non-crystalline In–Ga–Zn oxide with [In]:[Ga]:[Zn] = 4:1:1, In atom (bonded to 5 O; to 6 O without the defect; 2.40 Å from the defect) at an O vacancy (charge 0; the missing O was bonded to 2 In and 2 Ga; nearest metals Ga at 1.5 Å, Ga at 1.7 Å, In at 2.3 Å, In at 2.4 Å and Ga at 3.4 Å) by r2SCAN meta-GGA (remark: not checked against measurements; a learned potential made the glass; the structure isn't a minimum in HSE06; with the core hole its sign may differ) → initial-state indium 1s core-electron binding energy minus its mean value in the film without defects 0.49 eV, change in the atom's initial-state In 1s binding energy on introducing the defect 0.19 eV
gas-phase reaction FeCp2 + HF → FeCpF + CpH by transition-state theory on ωB97M-V//PBE0-D3(BJ) (remark: not checked against measurements; unsure, as CCSD(T) disagrees; spin-contaminated; the products need a change of spin; the barrier from the reactants' complex may be much higher) → log10 of the rate per molecule in s⁻¹ at a co-reactant partial pressure of 100 Pa and 200 °C -12.9, log10 of the rate per molecule in s⁻¹ at a co-reactant partial pressure of 100 Pa and 300 °C -9.8, log10 of the rate per molecule in s⁻¹ at a co-reactant partial pressure of 100 Pa and 400 °C -7.6